Simulation summary

compound & case & method & remark & mean bond length of Pb [Å] & shortest bond of Pb [Å] & effective coordination number of Pb & largest displacement of Pb from its ideal site [Å] & mean bond length of Zr [Å] & shortest bond of Zr [Å] \\
\hline
perovskite PbTiO3 with 6 Zr for Ti in 8 formula units & one quasi-random cell, stress-free, space group Cc & r2SCAN+rVV10 & not checked against measurements & 2.630 & 2.386 & 6.9 & 0.56 & 2.090 & 2.018 \\
perovskite PbTiO$_3$ with 2 Ti replaced by Zr in a supercell of 8 formula units & single SQS, zero stress, space group P4mm & r2SCAN+rVV10 & not checked against measurements; functionals give different forms of the perovskite cell & 2.626 & 2.491 & 7.5 & 0.55 & 2.071 & 1.973 \\